Computed values

Cu2AlGaSe4 (I-4); HSE06; lowest optical phonon at the zone centre (negative if imaginary): 63.38 cm⁻¹
dicopper tin trisulfide (Imm2); HSE03; lowest optical phonon at the zone centre (negative if imaginary): 64.87 cm⁻¹
PbCd$_{2}$SeTe$_{2}$ (Cm), +1.5% uniaxial strain along [010]; PBEsol; lowest optical phonon at the zone centre (negative if imaginary): 21.72 cm⁻¹; mean electronic relative permittivity: 8.672; long-wavelength refractive index (mean over directions): 2.945
hydrogen (P6$_{3}$/mmc), at 2 GPa; r2SCAN+D3(BJ) (remark: doubtful: two programs disagree under rVV10); lowest optical phonon at the zone centre (negative if imaginary): -235.2 cm⁻¹
Ga$_{4}$Al$_{2}$P$_{5}$Sb (P3m1); PBEsol; lowest optical phonon at the zone centre (negative if imaginary): 38.44 cm⁻¹
PbB$_{2}$GeO$_{6}$ (R$\bar{3}$); optB88-vdW; lowest optical phonon at the zone centre (negative if imaginary): 94.80 cm⁻¹
silver tricyanomethanide (Ima2); rVV10; lowest optical phonon at the zone centre (negative if imaginary): 41.20 cm⁻¹
ordered In$_{0.4}$Ga$_{0.6}$P$_{0.8}$Sb$_{0.2}$ (R3m), -0.8% biaxial strain in the (0001) plane; PBEsol; lowest optical phonon at the zone centre (negative if imaginary): 36.75 cm⁻¹
HgGaCl$_{4}$ (P$\bar{1}$); PET-MAD-S 1.6+D3(BJ) (machine-learned potential); lowest optical phonon at the zone centre (negative if imaginary): 29.79 cm⁻¹
ZrPt2S3Se3 (P3m1); rVV10; lowest optical phonon at the zone centre (negative if imaginary): 27.17 cm⁻¹
TaPd2 (Immm), -2.25% uniaxial strain along [001]; HSE06; lowest optical phonon at the zone centre (negative if imaginary): 120.3 cm⁻¹
PbCl4 (C2/c), at 1.5 GPa; r2SCAN+D3(BJ); lowest optical phonon at the zone centre (negative if imaginary): 35.06 cm⁻¹
IrSi2 (Cmce); PBEsol; lowest optical phonon at the zone centre (negative if imaginary): 104.4 cm⁻¹; electron-phonon coupling constant λ: 0.292; electrons' mean free path at 300 K: 12.79 nm
Sc2YAlN4 (P3m1); PBEsol; lowest optical phonon at the zone centre (negative if imaginary): 133.3 cm⁻¹; mean electronic relative permittivity: 6.803; long-wavelength refractive index (mean over directions): 2.608
Mg$_{2}$Pd$_{3}$Ga (P$\bar{3}$m1); PBEsol; lowest optical phonon at the zone centre (negative if imaginary): 98.90 cm⁻¹
Na$_{3}$Au$_{2}$Br (P4/mmm); PBEsol; lowest optical phonon at the zone centre (negative if imaginary): 39.38 cm⁻¹